First-principles data

r2SCAN meta-GGA predicts that an In atom (bonded to 4 O; 1.81 Å from the defect) at an O vacancy (charge +2; the missing O was bonded to 1 In, 1 Ga and 1 Zn; nearest metals In at 1.8 Å, Zn at 2.1 Å, Ga at 2.5 Å, Zn at 2.8 Å and Zn at 3.1 Å) in amorphous InGaZnO4 of low density (5.24 g/cm³) (remark: such values missed their lab check, which had only other elements; a learned potential made the glass; includes a lasting rearrangement of the glass) has a quadrupole coupling C_Q of ¹¹⁵In of -146 MHz and a field-gradient asymmetry η of 0.55.